Crystal & Space group & Method & Remark & Formation energy per atom [eV per atom] \\
\hline
orthorhombic Al₇As₆GaP₂ & Pmm2 & LDA & doubtful: it includes the strain energy of another functional's geometry & -0.48 \\
orthorhombic AlIn₅P₅Sb & Pmm2 & HSE06 & doubtful: it includes the strain energy of another functional's geometry & -0.33 \\
MgZnSnO4 & Cm & MACE-MPA-0+D3(BJ) (machine-learned potential) & - & -2.07 \\
tetragonal Cu₄PdPtZn₆ & I4/mmm & AM05 & doubtful: it includes the strain energy of another functional's geometry & -0.25 \\